gaseous Pt(CO)2(py) (name: dicarbonyl(pyridine)platinum) was studied in ωB97X-D3(BJ), where its Hirshfeld charge on the Pt atom equals 0.05 e, its Hirshfeld charge on each carbonyl ligand equals -0.12 e and its Hirshfeld charge on the pyridine ligand equals 0.19 e.